Simulation summary

HF-induced Si–O bond scission in Si(CH3)(OH)2–OSiH3 (low-k OSG cluster model) in water, 6 extra explicit H2O, [etchant] = 1 M, associative pathway by ωB97M-V/C-PCM//B3LYP-D4 (remark: this method missed its lab check; the change with temperature is unreliable) => decadic logarithm of the Eyring–Polanyi rate per bond in s⁻¹ at 80 °C with etchant at 1 mol dm⁻³ 1.1
an O vacancy near the interface of amorphous ZrO2 on amorphous Al2O3, 5.2 Å into the amorphous Al2O3 from interface 1, at a site bonded to 3 Al by TASK (remark: one site in one model; shallow levels aren't counted; a nearby site is lower; a lower state of another sort isn't counted; a lower structure may be missing) => stable charge state at the a-ZrO2 VBM 2 e, q(E_F = E_CBM), a-ZrO2 0.00 e
cubic lanthanum oxide (Ia-3), Br_O center by r²SCAN with HSE06 band edges (remark: a further charge may be stable; this method missed its lab check) => most positive stable charge 1 e, lowest thermodynamically stable charge state 0.00 e
clean (110) face of InSb, neutral Zn atom on In's site, 1.80 nm² supercell by r²SCAN+rVV10 => ⟨d(Zn–host)⟩ for the bonds of Zn in the top atomic layer 2.62 Å, mean distance from Zn in the second atomic layer to its bonded host neighbours 2.67 Å, mean Zn–host bond length d_avg at a site in the third atomic layer 2.65 Å, mean Zn–host nearest-neighbor distance in the fourth atomic layer 2.65 Å, mean distance from zinc in the sixth atomic layer to its bonded host neighbours 2.65 Å
monoclinic HfO2(-111) bearing 2.3 terminal OH and 2.3 bridging OH per nm² (hydroxylated), reaction O-H* + O-ZrCl3* → (O)2ZrCl2* + HCl (later ligand exchange; following O-H* + ZrCl4 → O-ZrCl3* + HCl; the grafted Zr is bonded to two O and one OH of the surface), cell area 1.31 nm² by r²SCAN+rVV10 => slab HOMO energy vs. vacuum after reaction (any gas-phase product removed) -7.83 eV, lowest unoccupied energy level of the product slab with respect to vacuum, without any gaseous by-product -3.56 eV, outward dipole of the supercell after the reaction and removal of any gaseous by-product, minus that of the pre-reaction surface -0.03 e Å
2H-WSe2 (P63/mmc) with Sb on 6.25% of the Se sites (2.0×10²¹ cm⁻³), bulk layered crystal, periodic array of neutral dopants, at the undoped r2SCAN+rVV10 lattice, no spin-orbit coupling by HSE06 on r²SCAN+rVV10 geometries (remark: this method missed its lab check) => rigid-band optical effective mass of the undoped host along the c axis at the same hole density 1.50 mₑ, optical effective mass in the plane normal to c of the pure host with the Fermi level rigidly shifted to give the same hole density 0.687 mₑ
a-In-Ga-O (cation ratio In:Ga = 1:2), Ga atom (bonded to 6 O; 3.85 Å from the defect) at an O vacancy holding one H (charge -1; as H on metal; the missing O was bonded to 2 In and 1 Ga; nearest metals In at 1.6 Å, Ga at 1.8 Å, In at 2.5 Å, Ga at 3.1 Å and Ga at 3.3 Å) by HSE06 on r²SCAN geometries (remark: such values missed their lab check; a learned potential made the glass; metals trap two of the electrons, and in HSE06 such forms are almost never as stable as charge +1) => ⁷¹Ga quadrupolar coupling constant C_Q 15.9 MHz
bare anatase TiO2(101), O atom (bonded to C) of intact adsorbed CO, coverage 0.86 per nm² by r²SCAN ΔSCF on r²SCAN+rVV10 geometries (remark: not checked against measurements) => initial-state contribution to the O 1s core-level shift relative to O bonded to C in gas-phase CO 1.05 eV